First-principles data

crystal  system  theory  remark  result
[Sn(HO2)(OH)3(H2O)2](aq) + H2O2(aq) = [Sn(HO2)2(OH)2(H2O)2](aq) + H2O  ligand, in any protonation state: peroxide  ωB97M-V/C-PCM//B3LYP-D4 with no outer waters  not checked against measurements, and ωB97M-V/SMD's mean absolute error on binding constants is 8.1 log units  log10 of the equilibrium constant at 25 °C -1.6
gaseous NbF5(C2H4)  name: (ethylene)pentafluoroniobium  ωB97M-V//ωB97X-D3(BJ)  -  C 2p share of the orbital emptied by vertical ionization 82 %; F 2p share of the orbital emptied by vertical ionization 12 %; share of the orbital emptied by vertical ionization that lies outside the free atoms' occupied shells 4 %; root-mean-square radius of the orbital emptied by vertical ionization 1.6 Å
reaction Mo((CH3)3CN)(NH3)* → Mo((CH3)3CN)(NH2)* + H* on Mo/N-terminated β-Mo2N(001)  -  RPBE//rev-vdW-DF2  this method puts whole depositions too far uphill; the program warned about an electronic state  reaction energy (each species adsorbed separately) -1.27 eV
diffusion of the Sc vacancy along the Σ5 (210)[001] symmetric tilt grain boundary in L12 Al3Sc  -  r²SCAN  not checked against measurements  segregation energy from the same defect in bulk Al3Sc (negative if bound) -0.32 eV
amorphous In-Zn-O with In:Zn = 1:3  O atom (bonded to 3 In and 2 Zn; to 2 In and 2 Zn without the defect; 3.94 Å from the defect) at interstitial H (charge +1; as a hydroxyl; nearest metals Zn at 2.3 Å, In at 2.5 Å, Zn at 2.7 Å, Zn at 2.7 Å and Zn at 2.8 Å)  r²SCAN  such values missed their lab check; a learned potential made the glass; includes a lasting rearrangement of the glass  quadrupole coupling C_Q of ¹⁷O -1.43 MHz; field-gradient asymmetry η 0.89
gas-phase dissociative ionization e⁻ + Ir(Me-amd)(cod) → Ir(cod)⁺ + Me-amd + 2 e⁻  Me-amd: N,N'-dimethylacetamidinato, cod: 1,5-cyclooctadiene  B2GP-PLYP-D3(BJ)//ωB97X-D3(BJ)  not checked against measurements  thermochemical threshold energy at 0 K 10.87 eV
thiophene adsorbed on bare W(110)  coverage 0.88 per nm², intact  r²SCAN+rVV10  at best metastable, as a reacted form is lower in r2SCAN+rVV10  deformation energy of the surface 0.31 eV; deformation energy of the adsorbate 2.34 eV; interaction energy of the deformed adsorbate and surface -5.72 eV; nonlocal dispersion term of the adsorption energy -0.62 eV
gaseous CClBrI2⁺  doublet, rearranged, cation of: bromochlorodiiodomethane  ωB97X-D3(BJ)  -  Hirshfeld spin population on the Br atom 0.00; Hirshfeld spin population on each I atom 0.49
gas-phase reaction GaH2I → GaH + HI  -  transition-state theory on CCSD(T)//PBE0-D3(BJ)  not checked against measurements  log10 of the high-pressure rate constant in s⁻¹ (200 °C) -7.8; log10 of the high-pressure rate constant in s⁻¹ (300 °C) -4.0; log10 of the high-pressure rate constant in s⁻¹ (400 °C) -1.3
vanadium–rhodium neutral-atom pair in isolation  lowest-energy state found, with respect to the isolated atoms  scalar-relativistic PBE0  not checked against measurements  interaction energy (0.6 Å apart) 969.3 eV; interaction energy (0.7 Å apart) 532.8 eV; interaction energy (0.8 Å apart) 299.0 eV; interaction energy (0.9 Å apart) 173.5 eV; interaction energy (1 Å apart) 102.8 eV; interaction energy (1.1 Å apart) 60.45 eV
α-cristobalite SiO2(101) with 4.9 single silanols per nm²  C atom (in C4H11HfO3; bonded to 2 H, O and C; one of 2 alike) of the adsorbed product of the step O-Hf(OEt)3* + H2O → O-Hf(OH)(OEt)2* + EtOH (earlier: Hf(OEt)4 monomer binds at O-H and loses OEt as EtOH), coverage 0.61 per nm²  r²SCAN ΔSCF on r²SCAN+rVV10 geometries  not checked against measurements; the product may have lower forms  core-level C 1s binding-energy shift (relative to C bonded to 2 H, O and C in gaseous Hf(OEt)4) -0.05 eV; initial-state part of the C 1s shift (relative to C bonded to 2 H, O and C in gaseous Hf(OEt)4) 0.65 eV; final-state (screening) part of the C 1s shift (relative to C bonded to 2 H, O and C in gaseous Hf(OEt)4) -0.70 eV
4H-SiC  N interstitial (N_i), 4H polytype, neutral, 1 unpaired electron  PBEsol (partly with r²SCAN force constants) + T-matrix  not checked against measurements; leaves out scattering by the defect's spin or reorientation; from a small supercell, whose images affect the defect strongly  resonant phonon-scattering frequency 5.2 THz
Si0.5Ge0.5(100)(2×1) with one F per dimer atom  etch step (*Si)2GeF2 + HF(g) → (*Si)GeF3 + *SiH (HF breaking the Ge-Si back bond; once the site has reacted with 1 F2), initial bond lengths at one Ge site: Ge–F 1.72 and 1.77 Å, Ge–Si 2.39 and 2.40 Å, cell area 1.22 nm²  transition-state theory on rev-vdW-DF2//r²SCAN+rVV10  r2SCAN+rVV10 missed its lab check on barriers; one random arrangement of the alloy  log10 of the rate of crossing the barrier in s⁻¹ (from the gas at 1 Torr, per free site, 25 °C) -19.6; log10 of the rate of crossing the barrier in s⁻¹ (from the gas at 1 Torr, per free site, 250 °C) -10.0; log10 of the rate of crossing the barrier in s⁻¹ (from the gas at 1 Torr, per free site, 600 °C) -4.7; log10 of the rate constant of crossing the barrier in s⁻¹ (from the adsorbed state, 25 °C) -16.5; log10 of the rate constant of crossing the barrier in s⁻¹ (from the adsorbed state, 250 °C) -4.0; log10 of the rate constant of crossing the barrier in s⁻¹ (from the adsorbed state, 600 °C) 2.7
substrate-free ZrO2 film with a thickness of 2 cation layers, cut parallel to the (001) plane of the polar Pca21 crystal  polar c axis, 27 Å² surface cell with 2 H2O adsorbed per face and 1 H⁺ moved from the P+ face to the P− face  r²SCAN+rVV10  not checked against measurements  change from the bulk in the spacing between cation layers 1 and 2 (counted from the polarization's positive face) -0.5 %
clean copper (100) surface  ordered monolayer of the carboxylic acid C12H24O2 (R-COOH → RCOO* + ½ H2, R = undecyl), 3.94 molecules per square nanometre, with 1 in the computational cell  BEEF-vdW on rev-vdW-DF2 geometries  this kind of calculation missed its lab check; such changes were mostly too negative  change in work function on coating -0.68 eV
amorphous In-Ga-Zn-O (In:Ga:Zn = 1:2:1)  Ga atom (bonded to 4 O; 3.79 Å from the defect) at an O vacancy holding one H (charge -1; as H on metal; the missing O was bonded to 3 Ga; nearest metals Ga at 1.4 Å, Zn at 2.0 Å, Ga at 2.3 Å, Zn at 3.0 Å and Ga at 3.2 Å)  HSE06 on r²SCAN geometries  such values missed their lab check; a learned potential made the glass; metals trap two of the electrons, and in HSE06 such forms are almost never as stable as charge +1; the sign means little, as η is near 1  quadrupole coupling C_Q of ⁷¹Ga -10.7 MHz
amorphous In-Ga-Zn-O (In:Ga:Zn = 2:2:1)  Zn atom (bonded to 5 O; 2.60 Å from the defect) at interstitial H (charge +1; as a hydroxyl; nearest metals Ga at 2.3 Å, Zn at 2.6 Å, Ga at 2.9 Å, In at 3.1 Å and Ga at 3.2 Å)  r²SCAN  such values missed their lab check; a learned potential made the glass; includes a lasting rearrangement of the glass  quadrupole coupling C_Q of ⁶⁷Zn 8.8 MHz; field-gradient asymmetry η 0.81
monoclinic Hf0.5Zr0.5O2, space group P21/c, doped with chromium (6.25% of cation sites) and containing 1.56% compensating oxygen vacancies  0 GPa, Hf15Zr15Cr2O63 quasirandom supercell, single configuration  LDA  -  mean static permittivity (at fixed strain) 18.3; lowest principal static permittivity (at fixed strain) 15.4; middle principal static permittivity (at fixed strain) 18.9; highest principal static permittivity (at fixed strain) 20.6
amorphous In-Ga-Zn oxide (In:Ga:Zn = 2:1:2)  O atom (bonded to 2 Ga and 1 Zn at 1.88 to 1.99 Å), defect-free, quenched sample 1  r²SCAN with semicore states  such values missed their lab check; a learned potential made the glass  quadrupole coupling C_Q of ¹⁷O 4.53 MHz
aqueous cleavage of the Si-F bond of Si(OSiH3)2(OH)-F (a cluster model of fluorinated SiO2) by water  in neat water with 3 additional explicit waters, associative route  PBE0-D3(BJ)/SMD//B3LYP-D4  this method missed its lab check  Gibbs energy barrier at 25 °C (largest rise from the reactants or any minimum reached first) 63.3 kJ/mol; log10 of the Eyring rate per bond in s⁻¹ (25 °C, in pure water) 1.7
amorphous In-Zn oxide (In:Zn = 1:1)  O atom (of a hydroxyl; neighbours Zn at 1.98 Å (which has 5 O), In at 2.24 Å (5 O); H at 0.999 Å; 1.0 Å from the defect) at interstitial H (charge -1; as a hydroxyl; nearest metals Zn at 2.4 Å, Zn at 2.4 Å, Zn at 2.5 Å, In at 2.7 Å and In at 3.0 Å)  HSE06 on r²SCAN geometries  such values missed their lab check; a learned potential made the glass; it may ionize in a larger cell; metals trap two of the electrons, and in HSE06 such forms are almost never as stable as charge +1; the sign means little, as η is near 1  quadrupole coupling C_Q of ¹⁷O 3.51 MHz; field-gradient asymmetry η 0.85
Fe(CO)3(NH3)(g) dissociating to Fe(CO)3(g) and NH3(g)  -  PBE0-D3(BJ)//ωB97X-D3(BJ)  not checked against measurements  bond dissociation energy at 0 K 1.24 eV
reaction Ru(Me-amd)2(CO)2* + H* → Ru(Me-amd)(CO)2* + HMe-amd* on Ru(0001) precovered with 10.1 H per nm²  1.59 nm² cell, HMe-amd: N,N'-dimethylacetamidine, Me-amd: N,N'-dimethylacetamidinate  RPBE//rev-vdW-DF2  the search may have missed a lower arrangement of the layer; the barrier may be too low, as DFT didn't follow the whole path; DFT didn't follow the whole path  activation barrier from the separately adsorbed reactants 0.71 eV
the reaction RhCl(PF3)2* + SiH3* → Rh(PF3)2* + SiH3Cl* on Si-terminated MnP-type RhSi(011) (axes b < a < c)  -  r²SCAN+rVV10//rev-vdW-DF2  this method puts whole depositions too far uphill  reaction energy (each species adsorbed separately) 0.65 eV